Simulation summary

Within harmonic transition-state theory on rev-vdW-DF2, TiF* → Ti* + F* on the Si,Ti-terminated (0001) face of Ti5Si3 (remark: this method missed its lab check on barriers; the program warned about an electronic state) is found to have a log10 of the backward rate constant in site⁻¹ s⁻¹ at 300 °C and unit coverages of 4.1.
monoclinic HfO2, space group P21/c, doped with barium (3.12% of cation sites) and containing 1.56% compensating oxygen vacancies (εxx = εyy = 0% referred to the polar phase's (111) plane, this phase's own lowest-energy orientation, one SQS realization, Hf31BaO63) was studied in r2SCAN+rVV10 (remark: not checked against measurements; the monoclinic phase is strongly distorted), where its shortest edge length of the pseudo-cubic unit cell equals 5.073 angstrom, its intermediate pseudocubic lattice constant equals 5.159 angstrom and its longest pseudocubic lattice constant equals 5.410 angstrom.
A defect pair of a N atom occupying an O lattice site and an interstitial H atom in monoclinic HfO2 (at the O site with 4 Hf neighbors (average distance 2.20 Å), spin moment 1 μB in the -1 charge state and 0 μB in the -2 charge state, with the -1 charge state in a metastable structure) was studied in r2SCAN meta-GGA (remark: one charge is never the lowest (negative U); the pair isn't bound at some charges), where its configuration-coordinate difference ΔQ between the q = -1 and q = -2 equilibrium geometries equals 3.62 amu^½ Å and its largest single-atom relaxation between charge states -1 and -2 equals 0.51 angstrom.
An interstitial Li atom in zinc blende SiC was studied in HSE06 hybrid DFT (remark: a lower state may be missing; this method missed its lab check), where its most positive thermodynamically stable charge state equals 1 e and its lowest thermodynamically stable charge state equals 0.00 e.
An interstitial Zr atom in diamond cubic Si (space group Fd-3m) (charge 0, spin 1, about C3v symmetry, nucleus: Si with 4 Si at 2.31 to 2.49 Å and 1 Zr at 2.48 Å, 2.48 Å from the atom with the most spin) was studied in r2SCAN on HSE06 geometries (remark: the ground state is unsure; not fully relaxed), where its Voronoi atomic spin population ρ equals 0.035 electrons.
Within HSE06 on r2SCAN geometries, an In atom (bonded to 6 O; 1.99 Å from the defect) at an O vacancy (charge +2; the missing O was bonded to 3 In; nearest metals In at 2.0 Å, In at 2.3 Å, In at 2.7 Å, In at 3.2 Å and In at 3.3 Å) in amorphous In-Zn oxide (In:Zn = 5:1) (remark: such values missed their lab check, which had only other elements; a learned potential made the glass) is found to have a ¹¹⁵In nuclear quadrupole coupling constant (C_Q) of -209 MHz.
The reaction SiH3(g) + H* → SiH4(g) (abstraction by a radical) at a surface Ge atom on hydrogen-passivated germanium (110) surface (in-plane supercell area 1.36 nm²) was studied in rev-vdW-DF2//r2SCAN+rVV10 (remark: not checked against measurements), where its net reaction energy including product desorption, from separated reactants to separated products equals -0.95 eV, its energy of reaction from isolated reactants to adsorbed products, before any product desorbs equals -1.10 eV and its energy of desorption of the gaseous product equals 0.15 eV.
Within TASK on r2SCAN geometries, the coherent twin interface on the (111) plane in ZnSe (space group F-43m) (rotation twin, repeat distance 36 Å along the normal) (remark: not checked against measurements; a shift away from the gap comes only from the repetition) is found to have a computed band gap reduction of -0.005 eV, a VBM shift relative to the perfect crystal of 0.003 eV and a conduction band minimum relative to that of the pristine bulk of 0.008 eV.
polar orthorhombic HfO2 (space group 29) with cation-site Al at 6.25% and compensating O vacancies on 1.56% of the O sublattice ((001) film, equibiaxial strain -3%, one SQS realization (Hf30Al2O63), lowest unconstrained path found for polarization switching in 32 f.u.) was studied in r2SCAN meta-GGA (remark: not checked against measurements; the path passes a structure below both polar states), where its barrier height for polarization switching equals 34.5 meV per formula unit.
The [1-100]-oriented open step edge on the (0001) face of Ru (space group P63/mmc) (stepped (1 1 -2 11) face without reconstruction, monolayer steps, 7.4 Å terrace width, two alternating steps averaged, mean of the 11-coordinate Ru atoms counting bonds up to 3.15 Å) was studied in DFT (PBEsol), where its atomic shift from the bulk-truncated position perpendicular to the vicinal plane (positive toward the vacuum) equals 0.04 angstrom, its mean bond strain with respect to the bulk crystal equals -0.4 % and its centre of gravity of the occupied d states referenced to the Fermi energy equals -3.18 eV.
Within r2SCAN meta-GGA, an In atom (bonded to 5 O; 3.94 Å from the defect) at an O vacancy holding one H (charge +1; as H on metal; the missing O was bonded to 2 In, 1 Ga and 1 Zn; nearest metals Ga at 2.0 Å, In at 2.3 Å, Zn at 2.3 Å, In at 2.4 Å and Zn at 3.3 Å) in amorphous InGaZnO4 (remark: such values missed their lab check, which had only other elements; a learned potential made the glass) is found to have a ¹¹⁵In nuclear quadrupole coupling constant (C_Q) of -220 MHz and a ηQ of 0.86.
gaseous Se(NEtMe)(OH) (name: (ethylmethylamido)(hydroxo)selenium) was studied in ωB97M-V without VV10//ωB97X-D3(BJ) (remark: not checked against measurements), where its mean electronic polarisability at zero frequency equals 11.9 Å³.
Within LAK on r2SCAN geometries, an O atom (neighbours Ga at 1.81 Å (which has 4 O), Ga at 1.83 Å (4 O), Zn at 2.04 Å (4 O); 2.28 Å from the defect) at an O vacancy (charge +2; the missing O was bonded to 1 Ga and 3 Zn; nearest metals Zn at 2.0 Å, Zn at 2.3 Å, Zn at 2.5 Å, Ga at 3.2 Å and Ga at 3.2 Å) in amorphous Ga-Zn oxide (Ga:Zn = 1:1) (remark: such values missed their lab check; a learned potential made the glass; includes a lasting rearrangement of the glass) is found to have an electric quadrupole coupling constant C_Q of the O-17 nucleus of 5.32 MHz and a ηQ of 0.51.
the Σ17 (223)[1-10] symmetric tilt grain boundary in L12 Al3Sc was studied in RPBE (remark: not checked against measurements), where its W_sep (work of separation) equals 1.76 J/m^2.
Within ωB97X-D3(BJ), gas-phase ligand exchange between Si(OCH3)4 and Al(CH3)3 to form Si(CH3)(OCH3)3 and Al(CH3O)(CH3)2 is found to have a distance between the newly bonded Si and C atoms in the first product of 1.85 angstrom, a Mayer bond order of the new Si-C bond in the first product of 1.17, a partial atomic charge (Hirshfeld) on Si in product 1 of 0.51 e, a newly formed Al–O bond distance in product 2 of 1.70 angstrom, a Mayer bond order between the newly bonded Al and O atoms in the second product of 1.14 and a Hirshfeld atomic charge of Al in the second reaction product of 0.62 e.
Within r2SCAN meta-GGA, a defect pair of a C atom occupying a N lattice site and an interstitial H atom in beta-Si3N4 (space group P63/m) (N site (3 × Si, 1.73–1.74 Å), q = 0) (remark: such values missed their lab check) is found to have an initial-state N 1s core-level binding-energy shift relative to the perfect crystal, averaged over 2 atoms 2.6 Å from the defect center of -0.09 eV, an initial-state N 1s core-level binding-energy shift relative to the perfect crystal, averaged over 2 atoms 2.7 Å from the defect center of -0.09 eV, an initial-state N 1s core-level binding-energy shift relative to the perfect crystal, averaged over 2 atoms 3.0 Å from the defect center of -0.05 eV, an initial-state N 1s core-level binding-energy shift relative to the perfect crystal, averaged over 3 atoms 3.3 Å from the defect center of 0.02 eV, a ΔEB(N 1s) w.r.t. perfect bulk (initial-state approx., 1 atom, 3.5 Å from defect center) of 0.08 eV and an initial-state N 1s core-level binding-energy shift relative to the perfect crystal, averaged over 2 atoms 3.9 Å from the defect center of 0.09 eV.
Within LAK on r2SCAN geometries, a hydroxyl's H at interstitial H (charge +1) in non-crystalline In-Zn oxide of metal composition In:Zn = 1:1 (remark: such values missed their lab check, which had only other elements; a learned potential made the glass; some sites aren't minima in HSE06; most sites include a lasting rearrangement of the glass) is found to have an avg. absolute ²H QCC (C_Q, 15 sites) of 0.207 MHz, a minimum magnitude of the ²H quadrupolar coupling constant C_Q over 15 sites of 0.081 MHz, a largest absolute ²H quadrupole coupling constant C_Q among 15 sites of 0.295 MHz, a ²H C_Q magnitude std. dev. (1σ, 15 sites) of 0.072 MHz, an avg. absolute ²H QCC (C_Q, 5 sites, attached O bonded to 2 In + 1 Zn) of 0.182 MHz and a size of the quadrupole coupling C_Q of ²H (mean over the 4 sites where its O is bonded to 3 In) of 0.218 MHz.
Within ωB97X-D3(BJ), the transition state for the gas-phase silylation reaction NbCl5 + SiH2Cl2 → Nb(SiHCl2)Cl4 + HCl (via the spin-singlet route) is found to have a Nb···Cl separation in the bond undergoing cleavage of 2.74 angstrom, a bond order (Mayer) of the Nb–Cl bond undergoing cleavage of 0.54, a H···Si separation in the bond undergoing cleavage of 1.82 angstrom, a bond order (Mayer) of the H–Si bond undergoing cleavage of 0.23, a length of the developing niobium–silicon bond of 2.72 angstrom and a Mayer's bond order for the nascent niobium-silicon bond of 0.66.
Within rev-vdW-DF2, SiO* + * → O* + Si* on Mo(111), with * a surface site (remark: this method missed its lab check) is found to have an ETS − EIS, with the adsorbed reactant as initial state of 0.45 eV and a transition-state energy referenced to the vapor-phase reactant of -3.67 eV.
the gas-phase reaction NbCl5(PMe3) → NbCl5 + PMe3 was studied in ωB97M-V//PBE0-D3(BJ) (remark: not checked against measurements), where its reaction enthalpy for bond cleavage at 298 K equals 126.4 kJ/mol, its ΔG (298 K, 1 bar) equals 79 kJ/mol, its ΔG (500 K, 1 bar) equals 46 kJ/mol and its ΔG (700 K, 1 bar) equals 14 kJ/mol.
Within r2SCAN+rVV10, B3 (zinc blende) GaN substitutionally doped with 8.33 cation% Zn and 8.33 anion% O (fully relaxed, single Ga44Zn4N44O4 SQS) is found to have a V per cation of 22.71 Å³.
rutile TiO2 with 2 Ga for Ti and 1 Mo for Ti in 8 formula units (lowest arrangement found, stress-free, space group Imm2, the ideal rutile cell's axes a ≤ b) was studied in DFT (PBEsol) (remark: the same calculation in r2SCAN+rVV10 missed its lab check; the cell is polar, so this may be a frozen ferroelectric's response; undoped rutile TiO2 comes out much too soft), where its soft TO mode frequency for E ∥ a equals 66 cm-1, its soft TO mode frequency for E ∥ b equals 66 cm-1, its c-axis soft-mode frequency equals 124 cm-1, its ratio of the soft-mode dielectric strength to the ionic permittivity along a equals 0.57, its soft-mode share of the b-axis lattice permittivity equals 0.57 and its soft-mode share of the c-axis lattice permittivity equals 0.42.
Within harmonic transition-state theory on r2SCAN+rVV10//rev-vdW-DF2, the elementary step CH2NCH* + * → CH2NC* + H* on NiSi2(111) with Si termination (remark: the same calculation in rev-vdW-DF2 missed its lab check on barriers; the surface itself rearranges) is found to have a 200 °C forward rate constant, log10(k/s⁻¹) of 2.2, a 300 °C forward rate constant, log10(k/s⁻¹) of 4.4 and a 400 °C forward rate constant, log10(k/s⁻¹) of 5.9.
Within one-shot HSE06 on r2SCAN+rVV10 orbitals and geometries, a (100)-cut slab of alpha-PbO2-type TiO2 (Pbcn) with 8 cationic layers and vacuum on both sides (Miller indices referred to a 4.5 × 5.5 × 4.9 Å cell, clean surface) (remark: not checked against measurements; the k-mesh can miss a band edge) is found to have an ionisation potential averaged over the two faces of 8.84 eV.
the gas-phase dissociative electron attachment e⁻ + InEtCl → InCl + C2H5⁻ was studied in r2SCAN-D4//ωB97X-D3(BJ) (remark: not checked against measurements), where its thermochemical threshold at 0 K equals 0.87 eV.
Within DFT-LDA, In-doped wurtzite GaN with In on 16.7% of cation sites ((0001) film, εxx = εyy = +3%, single SQS cell (Ga40In8N48), single ferroelectric domain) (remark: not checked against measurements) is found to have a piezoelectric tensor component e33 of 1.29 C/m², a piezoelectric tensor component e31 of -0.22 C/m², a piezoelectric tensor component e15 of -0.20 C/m² and an effective piezoelectric stress coefficient e31,f of a clamped film of -0.59 C/m².
the gas-phase reaction MoH2Cp2 + HOSiH2OSiH2OH → MoH(OSiH2OSiH2OH)Cp2 + H2 (second reactant: a molecular model of a pair of neighbouring silanols; surface modeled: silica) was studied in ωB97M-V//ωB97X-D3(BJ), where its Eckart-barrier tunneling enhancement factor at the highest saddle point at 100 °C equals 1.2, its Eckart-barrier tunneling enhancement factor at the highest saddle point at 200 °C equals 1.1, its Eckart-barrier tunneling enhancement factor at the highest saddle point at 300 °C equals 1.1 and its Eckart-barrier tunneling enhancement factor at the highest saddle point at 400 °C equals 1.1.
Within LC-ωPBE-D3(BJ)/SMD//B3LYP-D4, NH3 attack on a Si(OSiH3)2(OH)-OSiH3 cluster representing SiO2 with Si–O bond rupture in aqueous medium (3 extra explicit H2O, [etchant] = 1 M, associative alternative to the lowest pathway found) (remark: this method missed its lab check) is found to have a Gibbs energy of activation at 25 °C taken as the largest increase from the reactants or any preceding minimum of 121.2 kJ/mol.
Ti(CH3)* dissociation to Ti(CH2)* + H* over Si-terminated TiSi(210) (lattice constants b < c < a) was studied in optB88-vdW//rev-vdW-DF2 (remark: the same calculation in rev-vdW-DF2 missed its lab check), where its ETS − EIS, with the adsorbed reactant as initial state equals 1.03 eV.
The reaction Si-CH3 + HBr → Si-Br + CH4 of one molecule with one Si-CH3 bond in hydrogenated a-SiCN containing 39 atom % H (Si36N22C28H54 supercell) (at one 1.87 Å bond picked for a low product, with the attacked Si bonded to 2 N and 2 C, and the leaving C to 3 H and 1 Si at angles of 110°, 111° and 113° to the bond, with the molecule beside it, before it reacts) was studied in r2SCAN+rVV10 (remark: the glass is a bond-switching model), where its partial charge of the attacked silicon from Bader analysis equals 2.93 e, its Bader charge of the leaving carbon equals -0.71 e, its q_Bader(Br of the molecule) equals -0.17 e and its Bader charge on the transferred H atom equals 0.16 e.
Within rev-vdW-DF2, W2N (space group R-3m) (remark: not checked against measurements) is found to have a formation energy of -0.27 eV atom⁻¹. Experiment gives W2N (Fm-3m) a formation enthalpy of -71 kJ/mol (298 K).
The reaction O-[C4H11Si]* + MoCl5 → O-MoCl4* + [C4H11Si]Cl at a full inhibitor layer of butylsilane (bound by SiH3(nBu) + H* → SiC4H11* + H2; 2.7 per nm²) on a-Al2O3 slab with 7.2 surface OH per nm² (surface cell area 1.11 nm², p = 10 Pa) was studied in transition-state theory on r2SCAN+rVV10 (remark: not checked against measurements; an unconfirmed saddle; one patch of a glass that a learned potential made; the slab has a lower form; with estimated vibrations), where its Arrhenius activation energy referenced to the adsorbed state at 400 °C equals 0.69 eV, its log10 of the frequency factor for reaction of the adsorbed molecule in s⁻¹ at 400 °C equals 13.2, its log10(k/s⁻¹) from the adsorbed state at 400 °C equals 8.0, its log10 of the reverse rate constant in s⁻¹ at 400 °C equals 8.5 and its base-10 logarithm of the reactive sticking coefficient, 400 °C equals -3.4.